Simulation summary

formula & space group & system & method & closest B-Cu contact [Å] \\
\hline
Cu & Fm-3m & Ag-B pair (Ag on Cu's site and interstitial B), 108-site supercell, 2.14 Å apart, sharing 4 host neighbours, B beside 5 Cu & DFT (r2SCAN) & 1.88 \\